First-principles data

Q: What does HSE06 hybrid DFT give for a Ca_Si center in zinc-blende GeSi (space group F-43m) (ordered cell, q = 0, Ca relaxed off-site) (remark: rough, as its electronic state depends on the k-points; rough, as it relaxed to another structure than r2SCAN's; that move may be an artifact of one k-point; rough, as its distortion may be an artifact of one k-point)?
A: The on-site force constant of Ca (softest direction) is 3.2 eV/Å², the on-site force constant of Ca (intermediate direction) is 3.3 eV/Å² and the on-site force constant of Ca (stiffest direction) is 8.3 eV/Å².

Q: What does r²SCAN + T-matrix and Boltzmann transport give for a Nb_C center in cubic diamond (carbon) (charge state -1, 2 unpaired electrons, free-carrier scattering neglected, defect concentration 1 × 10²⁰ cm⁻³) (remark: this method missed its lab check on dopants that give free carriers; leaves out scattering by the defect's spin or reorientation)?
A: The mean phonon-defect scattering rate from the force-constant change alone (4 THz) is 0.82 ns⁻¹, the mean phonon-defect scattering rate from the force-constant change alone (6 THz) is 5.1 ns⁻¹, the mean phonon-defect scattering rate from the force-constant change alone (8 THz) is 26 ns⁻¹, the mean phonon-defect scattering rate from the force-constant change alone (12 THz) is 320 ns⁻¹, the mean phonon-defect scattering rate from the force-constant change alone (16 THz) is 170 ns⁻¹ and the mean phonon-defect scattering rate from the force-constant change alone (24 THz) is 120 ns⁻¹.

Task: estimate the HSE06 hybrid DFT result for an O vacancy near the interface of amorphous SiO2 on amorphous InGaZnO4 (model 2) (3.0 Å into the amorphous SiO2 from interface 2, at a site bonded to 2 Si) (remark: one site in one model; a metastable level; a nearby site is lower; a lower state of another sort isn't counted; this method missed its lab check; includes rebonding).
Answer: vertical level above valence band of amorphous InGaZnO4 (charge 0 to +1) 0.10 eV, relaxation energy after the vertical transition (charge 0 to +1) 1.81 eV and mass-weighted displacement ΔQ between the charge states (+1/0) 14.4 amu^½ Å

Q: What does transition-state theory on r²SCAN+rVV10 with RPBE's prefactor give for a lone Ir atom adsorbed on Co(0001) with both in-plane lattice constants expanded by 3% (remark: not checked against measurements; only a scale, as the barrier is under 3 kT)?
A: The rate per path of hopping in the easiest direction (25 °C) is 1.3e+11 s⁻¹, the rate per path of hopping in the easiest direction (100 °C) is 2.2e+11 s⁻¹, the rate per path of hopping in the easiest direction (250 °C) is 4.2e+11 s⁻¹ and the rate per path of hopping in the easiest direction (400 °C) is 5.9e+11 s⁻¹.

Q: What does r²SCAN+rVV10 give for SiH4 adsorbed on fluorinated hexagonal La2O3(0001), with 15.0 F per nm² (0.83 intact molecules per nm²) (remark: one of several forms of this termination; the surface is metastable, as it has a lower form)?
A: The shortest bond from adsorbate H to surface La is 2.76 Å and the largest change in Si-H bond length on adsorption is 0.007 Å.

Task: estimate the r²SCAN+rVV10 with HSE06 band edges + a hydrogenic model with r²SCAN's band mass result for Si on In's site in In3AlAs4 (space group P-43m) (an ordered alloy, in the growth that favours it most, with chemical potentials relative to the elements of -0.14 eV for Si and -0.64 eV for In) (remark: not checked against measurements).
Answer: formation energy with Fermi level at valence band top (charge 0) 0.70 eV

Task: estimate the PW6B95-D3(BJ)//ωB97X-D3(BJ) result for the reactant complex of the gas-phase protolysis SiHCl3 + N2H4 → SiHCl2NHNH2 + HCl (singlet) (remark: not checked against measurements).
Answer: enthalpy at 298 K relative to the separated reactants -27.2 kJ/mol

Task: estimate the DD-PBE0 on HSE06 geometries result for the Mg_Si–O_N center in β-silicon nitride (charge state +1, S = 1, N site with 3 Si neighbors at 1.74 Å on average, approximate C1 symmetry).
Answer: net spin on all the Mg atoms 0.00 electrons, net spin on all the N atoms 2.00 electrons, net spin on all the O atoms 0.00 electrons and net spin on all the Si atoms 0.00 electrons